{"formula": "aqueous-phase scission of the hafnium–oxygen bond in Hf(OH)3-OHf(OH)3 (a molecular model for HfO2) by the HF2⁻ ion", "case": "no further explicit waters, etchant at 1 mol/L, a path on which the metal first binds the new group", "xc": "r²SCAN-D4/SMD//B3LYP-D4", "remark": "this method missed its lab check; in ωB97M-V/SMD it lies below a neighboring minimum, so is no barrier from that side; includes the metal's uptake of water; the metal may hold too few waters; with so few waters the separated reactants lie too high, so the etchant seems too reactive; forms with a further bridge, which can be much lower, were left out", "ΔG‡(TS1) vs. separated reactants (Hf–F formation + H transfer, 25 °C) [kJ/mol]": -5.0}
{"formula": "aqueous cleavage of the Si-O bond of Si(CH3)3-OSi(OH)3 (a cluster model of a silylated oxide or low-k film) by HF", "case": "microsolvated by 3 extra waters, 1 mol/L etchant, associative route", "xc": "r²SCAN-D4/SMD//B3LYP-D4", "remark": "this method missed its lab check; in ωB97M-V/SMD it lies below a neighboring minimum, so is no barrier from that side", "G_rel of the 1st TS (Si–F formation with 2-fold H transfer, 25 °C, separated reactants as reference) [kJ/mol]": 96.1, "free energy at 25 °C of the transition state TS2 for Si–O cleavage with 2-fold H transfer relative to the reactants at infinite separation [kJ/mol]": 96.2}
{"formula": "SiH(SiH3)2-H + NH3 (Si-H cleavage in water, Si cluster model)", "case": "1 M etchant, +3 explicit H2O, direct reaction, no adduct formed", "xc": "r²SCAN-D4/SMD//B3LYP-D4", "remark": "this method missed its lab check; no saddle was found, so a constrained structure stands in for it", "free energy ΔG at 25 °C of the first activated complex, in which Si-N forms as Si-H breaks, taking the separated reactants as zero [kJ/mol]": 154.6}
{"formula": "the aqueous cleavage of the Ge-Si bond of Ge(OSiH3)2(SiH3)-SiH3 (a cluster model of SiGe under its native oxide) by HF", "case": "3 further explicit waters, etchant at 1 mol/L, associative path", "xc": "ωB97M-V/SMD//B3LYP-D4", "remark": "this method missed its lab check; in ωB97M-V/SMD it lies below a neighboring minimum, so is no barrier from that side", "G_rel of the 1st TS (Ge–F formation with 2-fold H transfer, 25 °C, separated reactants as reference) [kJ/mol]": 42.4}
{"formula": "aqueous-phase scission of the silicon–oxygen bond in SiF3-OSiH3 (a molecular model for SiO2) by the NH2O⁻ ion", "case": "microsolvated by 3 extra waters, 1 mol/L etchant, associative route", "xc": "LC-ωPBE-D3(BJ)/SMD//B3LYP-D4", "remark": "this method missed its lab check; no saddle was found, so a constrained structure stands in for it; in ωB97M-V/SMD it lies below a neighboring minimum, so is no barrier from that side", "ΔG‡(TS1) vs. separated reactants (Si–N formation + H transfer, 25 °C) [kJ/mol]": 36.9}
{"formula": "hydrolytic Ge–Si cleavage facilitated by aqueous F⁻ in a GeH2(SiH3)-SiH3 cluster representing SiGe", "case": "1 M etchant, +3 explicit H2O, direct reaction, no adduct formed", "xc": "PBE0-D3(BJ)/SMD//B3LYP-D4", "remark": "this method missed its lab check; no saddle was found, so a constrained structure stands in for it", "free energy of activation for the first step (Ge–O bond formation with Ge–Si bond scission and H transfer) measured from the separated reactants at 25 °C [kJ/mol]": 173.8}
{"formula": "the aqueous oxidation of the Si-H bond of SiH(GeH3)2-H (a cluster model of SiGe) by H2O2", "case": "3 further explicit waters, etchant at 1 mol/L, multistep oxidation", "xc": "ωB97M-V/SMD//B3LYP-D4", "remark": "this method missed its lab check; in ωB97M-V/SMD it lies below a neighboring minimum, so is no barrier from that side", "G_rel of the 1st TS (Si–O formation with 2-fold H transfer, 25 °C, separated reactants as reference) [kJ/mol]": 101.9}
{"formula": "Si–Ge bond oxidation by peracetic acid in water (Si(GeH3)2F–GeH3 cluster model of SiGe)", "case": "3 additional explicit water molecules, 1 M etchant, stepwise oxidation", "xc": "LC-ωPBE-D3(BJ)/SMD//B3LYP-D4", "remark": "this method missed its lab check; in ωB97M-V/SMD it lies below a neighboring minimum, so is no barrier from that side", "ΔG‡(TS1) vs. separated reactants (Si–O formation + H transfer, 25 °C) [kJ/mol]": 45.8}
{"formula": "aqueous cleavage of the Sn-O bond of Sn(CH3)(OH)2-OSn(OH)2CH3 (a cluster model of a tin-oxo resist) by Cl⁻", "case": "3 additional explicit H₂O, etchant at 1 mol L⁻¹, path starting with binding of the new group at the metal center", "xc": "r²SCAN-D4/SMD//B3LYP-D4", "remark": "this method missed its lab check; in ωB97M-V/SMD it lies below a neighboring minimum, so is no barrier from that side; includes the metal's uptake of water; the metal may hold too few waters; forms with a further bridge, which can be much lower, were left out", "G(TS1) − G(separated reactants) for Sn–Cl formation at 25 °C [kJ/mol]": -4.0}
{"formula": "reaction in water in which HO2⁻ oxidizes the Si-H bond of SiH(GeH3)F-H (a molecular model of SiGe)", "case": "3 additional explicit water molecules, 1 M etchant, stepwise oxidation", "xc": "ωB97M-V/SMD//B3LYP-D4", "remark": "this method missed its lab check; no saddle was found, so a constrained structure stands in for it; in ωB97M-V/SMD it lies below a neighboring minimum, so is no barrier from that side", "G(TS1) − G(separated reactants) for Si–O formation at 25 °C [kJ/mol]": 21.0}
{"formula": "aqueous oxidation of the Si-H bond of Si(OSiH3)3-H (a cluster model of silicon's native oxide) by HOCl", "case": "3 additional explicit water molecules, 1 M etchant, stepwise oxidation", "xc": "r²SCAN-D4/SMD//B3LYP-D4", "remark": "this method missed its lab check; in ωB97M-V/SMD it lies below a neighboring minimum, so is no barrier from that side", "ΔG‡(TS1) vs. separated reactants (Si–O formation + H transfer, 25 °C) [kJ/mol]": 57.0}
{"formula": "aqueous cleavage of the Si-O bond of SiF2-O in the ring SiF2O(SiH2O) (a cluster model of strained SiO2) by F⁻", "case": "microsolvated by 3 extra waters, 1 mol/L etchant, associative route", "xc": "LC-ωPBE-D3(BJ)/SMD//B3LYP-D4", "remark": "this method missed its lab check; no saddle was found, so a constrained structure stands in for it; in ωB97M-V/SMD it lies below a neighboring minimum, so is no barrier from that side", "G(TS1) − G(separated reactants) for Si–F formation at 25 °C [kJ/mol]": 36.5}
{"formula": "attack by H2O2, with retention of its O–O bond, that ruptures the Ge–O bond of a Ge(OH)3-OGeH3 cluster representing GeO2 in aqueous medium", "case": "microsolvated by 3 extra waters, 1 mol/L etchant, associative route", "xc": "r²SCAN-D4/SMD//B3LYP-D4", "remark": "this method missed its lab check; the vibrations don't confirm a saddle", "G(TS1) − G(separated reactants) for Ge–O formation at 25 °C [kJ/mol]": 40.1}
{"formula": "aqueous cleavage of the As-O bond of As(OH)2-OAs(OH)2 (a cluster model of the native oxide of a III-V compound of As) by acid hydrolysis with H3O⁺", "case": "microsolvated by 3 extra waters, 1 mol/L etchant, associative route", "xc": "ωB97M-V/SMD//B3LYP-D4", "remark": "this method missed its lab check; in ωB97M-V/SMD it lies below a neighboring minimum, so is no barrier from that side; probably too high, as the hydronium must stay beside the bond", "G(TS1) − G(separated reactants) for As–O formation at 25 °C [kJ/mol]": 57.5, "G_rel of transition state 2 (H transfer and As–O bond rupture, 25 °C, zero at the isolated reactants) [kJ/mol]": 55.4}
{"formula": "the aqueous cleavage of the Ge-H bond of Ge(OH)3-H by water", "case": "3 further explicit waters, in pure water, associative path", "xc": "ωB97M-V/SMD//B3LYP-D4", "remark": "this method missed its lab check; in ωB97M-V/SMD it lies below a neighboring minimum, so is no barrier from that side", "G_rel of the 1st TS (Ge–O formation with 2-fold H transfer, 25 °C, separated reactants as reference) [kJ/mol]": 77.9}
{"formula": "HF-mediated hydrolytic cleavage of the Si–Br bond of SiH3-Br in water", "case": "microsolvated by 3 extra waters, 1 mol/L etchant, associative route", "xc": "LC-ωPBE-D3(BJ)/SMD//B3LYP-D4", "remark": "this method missed its lab check; no saddle was found, so a constrained structure stands in for it", "G(TS1) − G(separated reactants) for Si–O formation at 25 °C [kJ/mol]": 29.6}
{"formula": "H3O⁺-assisted Ge–O cleavage by aqueous HF in GeF3-OSiH3 (a cluster model of oxidized SiGe)", "case": "extra explicit H2O: 3, etchant: 1 mol/L, preassociated, mechanism: associative", "xc": "ωB97M-V/C-PCM//B3LYP-D4", "remark": "this method missed its lab check; no saddle was found, so a constrained structure stands in for it; in ωB97M-V/SMD it lies below a neighboring minimum, so is no barrier from that side", "ΔG‡(TS1) vs. separated reactants (Ge–F formation + H transfer, 25 °C) [kJ/mol]": 44.4}
{"formula": "acetic acid-induced Mo–O scission in MoO2(OH)-OMoO2OH (a cluster mimicking MoO3) in aqueous medium", "case": "3 additional explicit H₂O, etchant at 1 mol L⁻¹, path starting with binding of the new group at the metal center", "xc": "r²SCAN-D4/SMD//B3LYP-D4", "remark": "this method missed its lab check; in ωB97M-V/SMD it lies below a neighboring minimum, so is no barrier from that side; includes the metal's uptake of water; the metal may hold too few waters; forms with a further bridge, which can be much lower, were left out", "ΔG‡(TS1) vs. separated reactants (Mo–O formation + H transfer, 25 °C) [kJ/mol]": -4.8, "G_rel of the 4th TS (Mo–O bond-breaking step, 25 °C, separated reactants as reference) [kJ/mol]": 18.4}
{"formula": "Ge–Sn hydrolysis (cluster: Ge(OH)3-SnH3, model for: GeSn, reagent and solvent: water)", "case": "associative reaction in pure water with 3 more waters included explicitly", "xc": "r²SCAN-D4/SMD//B3LYP-D4", "remark": "this method missed its lab check; in ωB97M-V/SMD it lies below a neighboring minimum, so is no barrier from that side", "G_rel of the 1st TS (Ge–O formation with 2-fold H transfer, 25 °C, separated reactants as reference) [kJ/mol]": 66.6}
{"formula": "reaction in which H2O2 in water oxidizes the germanium–sulfur bond of the GeS2 model cluster GeH2(OH)-SGeH3", "case": "3 additional explicit water molecules, 1 M etchant, stepwise oxidation", "xc": "ωB97M-V/SMD//B3LYP-D4", "remark": "this method missed its lab check; probably too high, as this functional overestimates saddles with a long O-O bond", "Gibbs energy of the first transition state relative to the separated reactants (S-O forms, O-O breaks and 2 H transfers, 25 °C) [kJ/mol]": 165.1}
{"formula": "the aqueous cleavage of the Ge-Si bond of GeH(GeH3)(SiH3)-SiH3 (a cluster model of SiGe) by F⁻", "case": "3 further explicit waters, etchant at 1 mol/L, direct path with no adduct", "xc": "PBE0-D3(BJ)/SMD//B3LYP-D4", "remark": "this method missed its lab check; no saddle was found, so a constrained structure stands in for it", "free energy ΔG at 25 °C of the first activated complex, in which Ge-F forms as Ge-Si breaks, taking the separated reactants as zero [kJ/mol]": 177.4, "free energy of the second transition state (formation of the Ge–O bond) relative to the isolated reactants at 25 °C [kJ/mol]": 182.0}
{"formula": "hydrolytic Si–O cleavage facilitated by aqueous F⁻ in a Si(OH)3-OSi(OH)3 cluster representing SiO2", "case": "microsolvated by 3 extra waters, 1 mol/L etchant, associative route", "xc": "r²SCAN-D4/SMD//B3LYP-D4", "remark": "this method missed its lab check; in ωB97M-V/SMD it lies below a neighboring minimum, so is no barrier from that side", "ΔG‡(TS1) vs. separated reactants (Si–O formation + H transfer, 25 °C) [kJ/mol]": 37.9}
{"formula": "aqueous wet-etch step in which water, with help from HF, breaks the Si-F bond of the fluorinated SiO2 model cluster Si(OSiH3)3-F", "case": "microsolvated by 3 extra waters, 1 mol/L etchant, associative route", "xc": "r²SCAN-D4/SMD//B3LYP-D4", "remark": "this method missed its lab check; in ωB97M-V/SMD it lies below a neighboring minimum, so is no barrier from that side", "ΔG‡(TS1) vs. separated reactants (Si–O formation + H transfer, 25 °C) [kJ/mol]": 57.0}
{"formula": "cleavage of the Ge–Ge bond in Ge(GeH3)(OH)2-GeH3 (Ge cluster model) by HF in aqueous solution", "case": "microsolvated by 3 extra waters, 1 mol/L etchant, associative route", "xc": "ωB97M-V/C-PCM//B3LYP-D4", "remark": "this method missed its lab check; in ωB97M-V/SMD it lies below a neighboring minimum, so is no barrier from that side", "G_rel of the 1st TS (Ge–F formation with 2-fold H transfer, 25 °C, separated reactants as reference) [kJ/mol]": 56.0}